Computed values

* LiMgCd3InO6 (Fdd2): HSE06 theoretical least direct gap 2.36 eV, theoretical band gap with spin-orbit coupling 2.13 eV
* perovskite TlMnF₃: r2SCAN+U density 6.88 g/cm³, energy above competing phases -25 meV/atom [expt.: density 6.79 g/cm³ (cubic perovskite)]